[M08-HX] Na2MnTeO6 (#146), AFM stacking of FM (10-11) layers: net magnetization = 0.00 Bohr magnetons per atom
[PBEsol] isoferroplatinum (FePt3), (001) in-plane biaxial strain of +1.6%, no out-of-plane cell relaxation (remark: not the ground state): net magnetization = 1.08 Bohr magnetons per atom; vs lab value: unstrained FePt3 (disordered fcc, Fm-3m): saturation moment per atom 1 μB (disordered by cold working, low temperature)
[HISS] Co3NiAl6 (#38), lattice parameters set to Ru3NiAl6 values: net magnetization = 0.32 Bohr magnetons per atom
[HSE06] Dy6Al2O (#225): net magnetization = 3.74 Bohr magnetons per atom
[r²SCAN] MnNi5Fe2 (#139), (001) in-plane biaxial strain of -3%, no out-of-plane cell relaxation: net magnetization = 1.51 Bohr magnetons per atom
[vdW-DF] TiCo (Pm-3m), -3.6% uniaxial strain along [111] (remark: doubtful): net magnetization = 0.36 Bohr magnetons per atom
[HSE06] Ru2Pt4CoCu (#21): net magnetization = 1.01 Bohr magnetons per atom
[r²SCAN] TiV3In2Si2 (P3m1): net magnetization = 0.22 Bohr magnetons per atom
[PBEsol] IrMn3Ag2 (#6), under biaxial strain of -1% in the (001) plane: net magnetization = 0.55 Bohr magnetons per atom
[r²SCAN] Bi2RuFeO6 (#8): net magnetization = 0.60 Bohr magnetons per atom
[PBEsol] CrGaF6 (#148), lattice parameters set to CrAlF6 values: net magnetization = 0.38 Bohr magnetons per atom
[r²SCAN] FeInO4 (#14): net magnetization = 0.50 Bohr magnetons per atom